Calculated properties

| Crystal | Symmetry | Case | Theory | Remark | Result |
|---|---|---|---|---|---|
| tetragonal Co2Cu2HfZn2Zr | No. 115 | - | r2SCAN | doubtful: it includes the strain energy of another functional's geometry | E_f -0.19 eV atom⁻¹ |
| Sc3As2Se | P63/mmc | on the lattice of Sc3As2Te | r2SCAN | - | mean density of states in a window of roughly ±0.4 eV centred on EF 0.350 states/eV per atom |